CaZrO3 [Cmcm], (010) surface, 5.2 Å film; DFT-HSE06; ionisation energy 4.00 eV
Cu2CdGeSTe3(010) surface [No. 8], 12.7 Å slab; DFT-HSE06; ionisation energy 5.55 eV
potassium arsenide KAs2 [No. 12], (010) face, 10.9 Å slab; DFT-PBEsol; ionisation energy 3.38 eV
rubidium tetrabromoaurate (RbAuBr4) [No. 14], (001) face, 4.4 Å slab; mBEEF; ionisation energy 7.05 eV
ordered Sr0.5Ca0.5CrO4(100) surface [No. 119], 7.4 Å slab; SG4; ionisation energy 7.14 eV
Ga2SiSe(110) surface [No. 122], 6.0 Å slab; DFT-r2SCAN; ionisation energy 5.23 eV
ScO2 [C2/m], (010) surface, 10.1 Å film; DFT (LDA); ionisation energy 4.93 eV
SrMoO4 [P21/c], (001) surface, 3.5 Å film; DFT-HSE06; ionisation energy 8.23 eV